At the r²SCAN level, Sc4CSe3 [I4/mmm] shows an abs. cross section per particle volume (small sphere in water, 400–700 nm) of 10 μm²/μm³ and an abs. cross section per particle volume (small sphere in water, 700–1350 nm) of 18 μm²/μm³.

According to r²SCAN, Fe2ErSi2 [I4/mmm, no. 139] has an abs. cross section per particle volume (small sphere in water, 400–700 nm) of 17 μm²/μm³ and an abs. cross section per particle volume (small sphere in water, 700–1350 nm) of 6.6 μm²/μm³.

According to r²SCAN, In4PtBa [Cmcm, no. 63] has an abs. cross section per particle volume (small sphere in water, 400–700 nm) of 20 μm²/μm³ and an abs. cross section per particle volume (small sphere in water, 700–1350 nm) of 3.7 μm²/μm³.

At the r²SCAN level, Ir4Zr3Ge2Si2 [Immm, no. 71] shows an abs. cross section per particle volume (small sphere in water, 400–700 nm) of 12 μm²/μm³ and an abs. cross section per particle volume (small sphere in water, 700–1350 nm) of 5.2 μm²/μm³.

At the r²SCAN level, SnAl3Nb12 [Pmmm, no. 47] shows an abs. cross section per particle volume (small sphere in water, 400–700 nm) of 11 μm²/μm³ and an abs. cross section per particle volume (small sphere in water, 700–1350 nm) of 4.6 μm²/μm³.

At the r²SCAN level, Al3AuZr3 [Cmcm, no. 63] shows an abs. cross section per particle volume (small sphere in water, 400–700 nm) of 18 μm²/μm³ and an abs. cross section per particle volume (small sphere in water, 700–1350 nm) of 6.2 μm²/μm³.

According to r²SCAN, Ta4V2Si5 [Ibam] has an abs. cross section per particle volume (small sphere in water, 400–700 nm) of 13 μm²/μm³ and an abs. cross section per particle volume (small sphere in water, 700–1350 nm) of 5.2 μm²/μm³.

According to r²SCAN, Zn2Rh5Zr [I4/mmm, no. 139] has an abs. cross section per particle volume (small sphere in water, 400–700 nm) of 10 μm²/μm³ and an abs. cross section per particle volume (small sphere in water, 700–1350 nm) of 3.6 μm²/μm³.

According to r²SCAN, La5Ru3Al2 [I213] has an abs. cross section per particle volume (small sphere in water, 400–700 nm) of 12 μm²/μm³ and an abs. cross section per particle volume (small sphere in water, 700–1350 nm) of 4.1 μm²/μm³.

According to r²SCAN, ZnRhY2 [P4/mmm, no. 123] has an abs. cross section per particle volume (small sphere in water, 400–700 nm) of 23 μm²/μm³ and an abs. cross section per particle volume (small sphere in water, 700–1350 nm) of 7.1 μm²/μm³.

At the r²SCAN level, ZnPd5P [P4/mmm, no. 123] shows an abs. cross section per particle volume (small sphere in water, 400–700 nm) of 15 μm²/μm³ and an abs. cross section per particle volume (small sphere in water, 700–1350 nm) of 4.4 μm²/μm³.

At the r2SCAN+rVV10 level, ordered W0.75Mo0.25Te0.5Se0.5S [P3m1, no. 156] shows an abs. cross section per particle volume (small sphere in water, 400–700 nm) of 5.4 μm²/μm³ and an abs. cross section per particle volume (small sphere in water, 700–1350 nm) of 0.82 μm²/μm³.

According to r²SCAN, Ru3CrV4 [Pmmm, no. 47] has an abs. cross section per particle volume (small sphere in water, 400–700 nm) of 6.7 μm²/μm³ and an abs. cross section per particle volume (small sphere in water, 700–1350 nm) of 3.9 μm²/μm³.

At the r²SCAN level, Ga5Zn3La2 [Ibam, no. 72] shows an abs. cross section per particle volume (small sphere in water, 400–700 nm) of 11 μm²/μm³ and an abs. cross section per particle volume (small sphere in water, 700–1350 nm) of 5.0 μm²/μm³.

According to r²SCAN, Cu5CaSi2 [Immm, no. 71] has an abs. cross section per particle volume (small sphere in water, 400–700 nm) of 30 μm²/μm³ and an abs. cross section per particle volume (small sphere in water, 700–1350 nm) of 4.6 μm²/μm³.

According to r²SCAN, Sc2Zn2Al [Immm] has an abs. cross section per particle volume (small sphere in water, 400–700 nm) of 25 μm²/μm³ and an abs. cross section per particle volume (small sphere in water, 700–1350 nm) of 5.8 μm²/μm³.

At the r²SCAN level, Rh4CaNaGe4 [P4/mmm, no. 123] shows an abs. cross section per particle volume (small sphere in water, 400–700 nm) of 19 μm²/μm³ and an abs. cross section per particle volume (small sphere in water, 700–1350 nm) of 7.3 μm²/μm³.

According to r²SCAN, Cu2MgAs2 [I4/mmm, no. 139] has an abs. cross section per particle volume (small sphere in water, 400–700 nm) of 16 μm²/μm³ and an abs. cross section per particle volume (small sphere in water, 700–1350 nm) of 7.8 μm²/μm³.

At the r²SCAN level, Au3Cu2 [I4/mmm, no. 139] shows an abs. cross section per particle volume (small sphere in water, 400–700 nm) of 29 μm²/μm³ and an abs. cross section per particle volume (small sphere in water, 700–1350 nm) of 1.4 μm²/μm³.

At the r²SCAN level, IrRu3Y2Ge4 [P-4m2, no. 115] shows an abs. cross section per particle volume (small sphere in water, 400–700 nm) of 17 μm²/μm³ and an abs. cross section per particle volume (small sphere in water, 700–1350 nm) of 7.8 μm²/μm³.

At the r²SCAN level, Al4ZnAu3Sr2 [P-4m2, no. 115] shows an abs. cross section per particle volume (small sphere in water, 400–700 nm) of 25 μm²/μm³ and an abs. cross section per particle volume (small sphere in water, 700–1350 nm) of 5.2 μm²/μm³.

According to r²SCAN, InAuZr4N2 [P-6m2, no. 187] has an abs. cross section per particle volume (small sphere in water, 400–700 nm) of 16 μm²/μm³ and an abs. cross section per particle volume (small sphere in water, 700–1350 nm) of 4.1 μm²/μm³.

At the r²SCAN level, Zn2NbHf [P4/mmm, no. 123] shows an abs. cross section per particle volume (small sphere in water, 400–700 nm) of 14 μm²/μm³ and an abs. cross section per particle volume (small sphere in water, 700–1350 nm) of 6.6 μm²/μm³.

At the r²SCAN level, Ti2Ir5Si [Pbam] shows an abs. cross section per particle volume (small sphere in water, 400–700 nm) of 5.9 μm²/μm³ and an abs. cross section per particle volume (small sphere in water, 700–1350 nm) of 2.6 μm²/μm³.

According to r²SCAN, ordered Sn0.5Ge0.5 [P63mc, no. 186] has an abs. cross section per particle volume (small sphere in water, 400–700 nm) of 5.3 μm²/μm³ and an abs. cross section per particle volume (small sphere in water, 700–1350 nm) of 1.4 μm²/μm³.

According to r²SCAN, NiSr3Ba [Pm-3m, no. 221] has an abs. cross section per particle volume (small sphere in water, 400–700 nm) of 40 μm²/μm³ and an abs. cross section per particle volume (small sphere in water, 700–1350 nm) of 9.0 μm²/μm³.

According to r²SCAN, InMg2Si [P21/m, no. 11] has an abs. cross section per particle volume (small sphere in water, 400–700 nm) of 8.8 μm²/μm³ and an abs. cross section per particle volume (small sphere in water, 700–1350 nm) of 4.3 μm²/μm³.

At the r²SCAN level, Na4PdPtH4 [P4/mmm] shows an abs. cross section per particle volume (small sphere in water, 400–700 nm) of 34 μm²/μm³ and an abs. cross section per particle volume (small sphere in water, 700–1350 nm) of 5.0 μm²/μm³.

At the r²SCAN level, FeTaHf [I4mm, no. 107] shows an abs. cross section per particle volume (small sphere in water, 400–700 nm) of 11 μm²/μm³ and an abs. cross section per particle volume (small sphere in water, 700–1350 nm) of 4.3 μm²/μm³.

At the r²SCAN level, Au2Sc7Te2 [Imm2, no. 44] shows an abs. cross section per particle volume (small sphere in water, 400–700 nm) of 19 μm²/μm³ and an abs. cross section per particle volume (small sphere in water, 700–1350 nm) of 6.6 μm²/μm³.

At the r²SCAN level, Al2Cu3Pd [Fddd, no. 70] shows an abs. cross section per particle volume (small sphere in water, 400–700 nm) of 21 μm²/μm³ and an abs. cross section per particle volume (small sphere in water, 700–1350 nm) of 3.1 μm²/μm³.

According to r²SCAN, AlAu4Ge [C2/c, no. 15] has an abs. cross section per particle volume (small sphere in water, 400–700 nm) of 14 μm²/μm³ and an abs. cross section per particle volume (small sphere in water, 700–1350 nm) of 2.7 μm²/μm³.